hexagonal Hf5In3 (P6_3/mcm), tungsten atom occupying a hafnium lattice site (8-fold site), sublattice concentration 1/20 by HSE06 hybrid DFT -> DOS within ~0.4 eV of EF 0.546 states/eV per atom
orthorhombic WMoSiGe3 (Amm2) by r2SCAN meta-GGA -> DOS within ~0.4 eV of EF 0.177 states/eV per atom